{"formula": "perfect crystal of L12 Al3Sc", "case": "pulled normal to (111) at 0 K with the lateral lattice held and no shear, in its smallest cell, which allows no slip, tension positive", "xc": "r²SCAN", "σnn(ε = 0%) [GPa]": 0.0, "σnn(ε = 3%) [GPa]": 5.3, "σnn(ε = 6%) [GPa]": 9.4, "σnn(ε = 9%) [GPa]": 12.3, "σnn(ε = 12%) [GPa]": 14.2, "σnn(ε = 15%) [GPa]": 15.5}
{"formula": "baddeleyite (ZrO₂)", "case": "complex of a substitutional scandium impurity at the zirconium site and a substitutional nitrogen impurity at the oxygen site, charge -1, spin 1/2, on the O site with 4 Zr at a mean 2.21 Å, about C1 symmetry, nucleus: O with 2 Zr at 2.05 to 2.13 Å and 1 Sc at 2.07 Å, 2.64 Å from the atom with the most spin", "xc": "HSE06", "remark": "this charge is never the stable one", "smallest-magnitude principal value of the ¹⁷O hyperfine tensor [MHz]": -6.85, "¹⁷O A-tensor eigenvalue of intermediate magnitude [MHz]": -7.03, "oxygen-17 hyperfine interaction tensor eigenvalue farthest from zero [MHz]": -28.3, "core-polarization contribution to the ¹⁷O isotropic hyperfine coupling constant [MHz]": 5.70}